We ran PBEsol on intergranular diffusion of silicon along the Σ5(310)[001] symmetrical tilt boundary of bcc tungsten (remark: the same calculation in r2SCAN missed its lab check) and found that its Em(Si_i) along [001], interstitial or interstitialcy is 2.31 eV and its Em(Si_i) along [1-30], interstitial or interstitialcy is 2.31 eV.

We ran PBEsol on grain-boundary diffusion of Si in the fcc Ir Σ5 (001) twist boundary (remark: the same calculation in r2SCAN missed its lab check; may depend on the cell's width) and found that its Em(Si_i) along [310], interstitial or interstitialcy is 2.48 eV and its Em(Si_i) along [-130], interstitial or interstitialcy is 2.48 eV.